We ran HISS on missing O atom near the interface of amorphous La2O3 with amorphous HfO2 (4.5 Å into the amorphous La2O3 from interface 2, site bonded to 4 La, E_F at the VBM of amorphous La2O3, vs. O2 molecules) (remark: one site in one model; not checked against measurements) and found that its E^f (q = +1) is 2.26 eV and its E^f (q = 0) is 6.78 eV.
We ran PBEsol on randomly placed As atoms on Ir sites in Ir [Fm-3m] (2.9 per 100 lattice sites) and found that its mass density is 22.2 g/cm3 and its ΔV/V_0 vs. the defect-free crystal with equal site count (uncertainty ≥ 0.5 percentage points) is 0.3 %.
We ran r²SCAN on HSE06 geometries on Ca on Ga's site next to Zn on Ga's site in β-Ga2O3 [C2/m] (charge -1, spin 1/2, on the Ga site with 4 O at a mean 1.84 Å and the Ga site with 6 O at a mean 2.00 Å, about C1 symmetry, nucleus: Zn with 4 O at 1.88 to 1.97 Å, part of the defect, 1.97 Å from the atom with the most spin) and found that its C_Q(⁶⁷Zn) is 27.2 MHz and its net unpaired spin inside the atomic Voronoi polyhedron is 0.017 electrons.
We ran HSE06 on r²SCAN geometries on a Zn atom (bonded to 4 O; 3.03 Å from the defect) at interstitial H (charge +1; as a hydroxyl; nearest metals Ga at 2.5 Å, Zn at 2.6 Å, Zn at 2.9 Å, Zn at 2.9 Å and Zn at 3.0 Å) in Ga-Zn-O in the amorphous phase (Ga:Zn at. ratio 1:5) (remark: such values missed their lab check; a learned potential made the glass) and found that its nuclear quadrupole coupling constant C_Q of ⁶⁷Zn is 24.9 MHz.
We ran r²SCAN+rVV10 on a 4-atom antimony cluster adsorbed on the α-cristobalite SiO2(101) surface bearing 2.4 trimethylsiloxy and 2.4 OH groups per nm² (most favorable adsorption geometry found, cluster unreacted with the surface) (remark: this method missed its lab check; may include a change of the surface itself; includes a change of depth between the clusters) and found that its fragmentation energy, N → 2 + 2 atoms, both fragments adsorbed is 3.17 eV.
We ran HSE06 on r²SCAN+rVV10 geometries on tetragonal (P42/nmc) Hf0.25Zr0.75O2 with Ti on 6.25% of the cation sites (stress-free, one quasi-random Zr23Hf7Ti2O64 cell) (remark: not checked against measurements) and found that its energy of the highest filled state with respect to the polar Pca2_1 phase's, with the anions as the alignment reference is -0.13 eV and its CBM relative to the polar Pca21 phase's CBM, anion-aligned is 0.31 eV.
We ran optB88-vdW//rev-vdW-DF2 on chd* → cyclo[CH2CHCHCHCHCH]* + H* on Ru(0001) with 11.8 F nm⁻² preadsorbed (1.02 nm² cell, chd: 1,3-cyclohexadiene) (remark: the same calculation in rev-vdW-DF2 missed its lab check on clean surfaces' barriers; includes a transfer of charge that depends on the cell, and is probably overstated; the barrier may be too low, as DFT didn't follow the whole path) and found that its forward barrier E_a,fwd, referenced to the adsorbed reactant is 0.78 eV.
We ran r²SCAN ΔSCF on an O atom (neighbours Ga at 1.76 Å (which has 3 O), In at 2.06 Å (6 O), Zn at 2.17 Å (5 O); 3.11 Å from the defect) at an O vacancy (charge +2; the missing O was bonded to 2 In and 2 Ga; nearest metals Ga at 2.4 Å, In at 2.5 Å, Ga at 2.6 Å, In at 2.9 Å and In at 3.6 Å) in amorphous In-Ga-Zn-O (In:Ga:Zn = 2:3:1) (remark: not checked against measurements; a learned potential made the glass; without the cell's charged background, about 0.2 eV higher per unit of positive charge) and found that its O 1s XPS binding energy shift vs. the mean over O atoms in the defect-free film is 0.10 eV.
When gaseous CrCp(CO)(NO) (name: carbonyl(cyclopentadienyl)(nitrosyl)chromium) is calculated with binary-encounter-Bethe (BEB) theory on G0W0 levels//ωB97X-D3(BJ) (remark: not checked against measurements; spin-contaminated), the total electron impact ionisation cross-section at 50 eV is 20.3 Å², the total electron impact ionisation cross-section at 70 eV is 21.9 Å², the total electron impact ionisation cross-section at 100 eV is 21.9 Å², the total electron impact ionisation cross-section at 200 eV is 18.1 Å², the total electron impact ionisation cross-section at 500 eV is 11.1 Å² and the total electron impact ionisation cross-section at 1000 eV is 6.83 Å².
We ran HSE06 on the Ga_Al-H_i associate in corundum (Al2O3) (spin-polarized, total moment 0 μB at charge state +1 and 1 μB at charge state 0, not the lowest-energy structure but a metastable one at charge state 0) (remark: one charge is never the lowest (negative U)) and found that its (1+/0) level relative to the valence band maximum is 6.92 eV and its (1+/0) level's depth below the conduction band minimum is 1.19 eV.
We ran HSE06 on an O vacancy near the interface of orthorhombic HfO2(100) on amorphous Al2O3 (2.1 Å into the orthorhombic HfO2 from interface 2, at a site bonded to 3 Hf) (remark: one site in one model; a metastable level; this method missed its lab check) and found that its vertical trap level above E_V of orthorhombic HfO2 for charge 0 to -1 is 6.09 eV, its E_relax after vertical transition (0 → -1) is 0.71 eV, its vertical trap level above E_V of orthorhombic HfO2 for charge -1 to 0 is 4.41 eV, its E_relax after vertical transition (-1 → 0) is 0.97 eV and its ΔQ (0/-1) is 3.2 amu^½ Å.
We ran binary-encounter-Bethe (BEB) theory on Hartree-Fock orbitals with an ωB97M-V threshold on gaseous BMe2Ph (name: dimethyl(phenyl)borane) (remark: not checked against measurements) and found that its electron energy E_max at peak ionization cross section is 74 eV.
We ran r²SCAN on an O atom (bonded to 1 Ga and 2 Zn; 2.47 Å from the defect) at interstitial H (charge -1; as H on metal; nearest metals In at 1.8 Å, Zn at 1.9 Å, Zn at 2.5 Å, Zn at 3.0 Å and Zn at 3.0 Å) in amorphous In-Ga-Zn oxide (In:Ga:Zn = 1:3:6) (remark: such values missed their lab check; a learned potential made the glass; usually not the lowest form at this charge) and found that its ¹⁷O quadrupolar coupling constant C_Q is 5.53 MHz and its quadrupolar asymmetry parameter η_Q is 0.84.
We ran HSE06 on r²SCAN geometries on a Ga atom (neighbours O at 1.82, 1.84, 1.85 and 1.85 Å; nearest metal In at 3.03 Å; 4.74 Å from the defect) at an O vacancy with one H 2.3 Å away (charge 0; as H on metal; the missing O was bonded to 1 Ga and 2 Zn; the metals nearest to the vacant site are Ga at 1.6 Å, Zn at 2.0 Å, Zn at 2.7 Å, Ga at 3.0 Å and Ga at 3.7 Å) in amorphous InGaZnO4 of low density (5.53 g/cm³) (remark: a learned potential made the glass; the structure isn't a minimum in HSE06; it may ionize in a larger cell; this form is never the stable one in HSE06) and found that its s-orbital spin population in the atom's PAW sphere is 0.002 electrons, its n_p↑ − n_p↓ within the atomic PAW sphere is 0.002 electrons and its d contribution to the atomic spin moment inside the PAW sphere is 0.001 electrons.
When reacted ZrCp(NMe2)3 (turned into C11H24N3Zr (with H from the slab, on O)) on Si3N4(0001) (β phase, OH: 6.0 nm⁻², NH: 6.0 nm⁻²) (surface concentration Γ = 0.67 nm⁻²) is calculated with r²SCAN on r²SCAN+rVV10 geometries (remark: the surface is metastable, as it has a lower form; other products may be lower), the vacuum level with the adsorbate relative to that of the adsorbate-free surface is -0.65 eV.
We ran PBEsol on HSE06 geometries on the F_O-Ti_Hf associate in ordered Hf0.5Zr0.5O2 [Pc] (polar orthorhombic phase, Hf and Zr in alternate (001) planes, charge -1, spin 1, on the O site with 2 Hf and 1 Zr at a mean 2.11 Å, about C1 symmetry, nucleus: Zr with 7 O at 2.05 to 2.26 Å, 3.89 Å from the atom with the most spin) (remark: not checked against measurements; the sign means little, as η is near 1) and found that its ⁹¹Zr nuclear quadrupole coupling constant (NQCC) is 15.0 MHz.
When a pair of substitutional manganese (replacing molybdenum) and interstitial hydrogen atoms in Mo [Im-3m] (cell with 108 lattice sites, defect–defect distance 3.62 Å, 1 bridging host atom, H 4-fold coordinated to Mo) is calculated with r²SCAN, the minimum H-Mo distance is 1.83 angstrom.
When an O atom (bonded to 4 In at 2.09 to 2.25 Å) in amorphous In-Ga-Zn-O (In:Ga:Zn = 10:1:1) (non-defective cell, melt-quench realization 5) is calculated with HSE06 on r²SCAN geometries (remark: such values missed their lab check; a learned potential made the glass), the ¹⁷O quadrupolar coupling constant C_Q is -2.24 MHz.
When Al vacancy diffusion in Al [Fm-3m] (matrix self-diffusion) is calculated with r²SCAN (remark: not checked against measurements), the barrier to long-range 3D migration is 0.78 eV.
When the H3PO4-promoted hydrolytic cleavage of the SiF2-NH bond (Si–N) in cyclic SiF2NH(SiH2NH)3 (a cluster model for silicon nitride) in water (associative pathway, 3 additional explicit waters, etchant concentration 1 mol/L) is calculated with r²SCAN-D4/SMD//B3LYP-D4 (remark: this method missed its lab check; in ωB97M-V/SMD it lies below a neighboring minimum, so is no barrier from that side), the Gibbs free energy of the fifth transition state (2 H transfers) relative to the separated reactants at 25 °C is -27.5 kJ/mol and the Gibbs energy of the sixth transition state relative to the separated reactants (3 H transfers, 25 °C) is 6.1 kJ/mol.
When the aqueous cleavage of the Ti-O bond of TiF3-OTi(OH)3 (a cluster model of TiO2) by HF2⁻ (3 further explicit waters, etchant at 1 mol/L, a path on which the metal first binds the new group) is calculated with LC-ωPBE-D3(BJ)/SMD//B3LYP-D4 (remark: this method missed its lab check; the metal has fewer neighbors than in many solids, so may react far more easily than its film; the metal may hold too few waters; ωB97M-V's barriers on metals are below measured ones; forms with a further bridge, which can be much lower, were left out), the Gibbs energy of activation at 25 °C taken as the largest increase from the reactants or any preceding minimum is 59.0 kJ/mol and the log10 of the reaction rate per bond in 1/s from the Eyring equation at 25 °C with 1 M etchant is 2.5.
When the Si3H8* → SiH3SiHSiH3* + H* step on Co/Si-terminated CoSi(100) carrying 3.2 preadsorbed N,N'-dimethylacetamidinate (Me-amd) ligands per nm² (1.56 nm² cell, Me-amd: N,N'-dimethylacetamidinate) is calculated with rev-vdW-DF2 (remark: this method missed its lab check on clean surfaces' barriers; the layer has a lower arrangement that the search missed; the barrier may be far too high, as the path may not begin at the reactant's lowest pose; the clean surface's cell may differ in width; the clean surface's value is doubtful), the E_TS(covered) − E_TS(clean), both relative to the gas phase is 3.51 eV.
When the aqueous cleavage of the Si-N bond of Si(OSi(OH)3)(OH)2-NHSiH3 (a cluster model of nitride with silica on it) by OH⁻ with N(CH3)4⁺ (with 3 extra water molecules treated explicitly, 1 mol L⁻¹ preassembled etchant, via an associative pathway) is calculated with ωB97M-V/SMD//B3LYP-D4 (remark: this method missed its lab check; the change with temperature is unreliable; ωB97M-V's Si-N barriers are far below those from measured etch rates), the Gibbs energy of activation at 80 °C taken as the largest increase from the reactants or any preceding minimum is 54.6 kJ/mol and the log10(k_Eyring/s⁻¹) per bond at 80 °C with 1 mol/L pre-associated etchant is 4.8.
We ran r²SCAN molecular dynamics on a recoiling Ga atom in GaSb [F-43m] (bonded to 4 Sb, 144-atom cell at 0 K, kicked along [0.27 -0.77 1], 48° from pointing at a bonded neighbour, on a line that passes 1.1 Å from the Ga atom 4.2 Å ahead) and found that its maximum PKA displacement at a recoil energy of 6.91 eV is 3.77 angstrom, its maximum PKA displacement at a recoil energy of 7.57 eV is 5.47 angstrom and its maximum PKA displacement at a recoil energy of 8.29 eV is 5.52 angstrom.